Calculated properties

Q: What does r²SCAN give for orthorhombic YbCoSi in No. 62?
A: The formation energy is -0.54 eV per atom.

Q: What does r²SCAN give for SrZr2N3 in P-3m1?
A: The formation energy is -1.70 eV per atom.

Task: estimate the r2SCAN+U result for monoclinic Li2CoO3 in No. 12.
Answer: formation energy -1.68 eV per atom

Q: What does r²SCAN give for monoclinic K8Ba8Nb7ReS32 in No. 6?
A: The formation energy is -1.63 eV per atom.

Q: What does HSEsol give for monoclinic K2Ba2(O2)3 in No. 12?
A: The formation energy is -1.62 eV per atom.

Task: estimate the r2SCAN+rVV10 result for orthorhombic TiTa2Co3Si2P in No. 44.
Answer: formation energy -0.72 eV per atom

Task: estimate the r²SCAN result for orthorhombic Fe2GaB2 in No. 59.
Answer: formation energy -0.10 eV per atom

Task: estimate the r²SCAN result for monoclinic Ba5AuTa24O66 in No. 5.
Answer: formation energy -3.10 eV per atom